We ran DFT-r2SCAN on Fe2Ge2Se7 (space group C2) and found that its cell volume per atom is 26.3 Å^3/atom.

When HgSiH4 (space group P2_1/m) is calculated with r2SCAN+D4, the cell volume per atom is 15.3 Å^3/atom.